{"compound": "Bi2Pd3Pt", "space_group": "Immm, no. 71", "method": "r2SCAN", "B0 [GPa]": 122}
{"compound": "Sr2AgGa2", "space_group": "C2/m", "method": "r2SCAN", "B0 [GPa]": 26}